Simulation summary

crystal  space group  case  theory  remark  dissolution energy neglecting zero-point vibrations [eV]  energy of dissolution (r2SCAN ZPVE included) [eV]
Ta2C  P-3m1  F trapped at a vacancy of Ta, F next to 3 Ta, including the vacancy's formation, F taken from HF with release of H2, removed Ta referred to the pure element  RPBE on rescaled r²SCAN geometries  not checked against measurements  4.63  4.58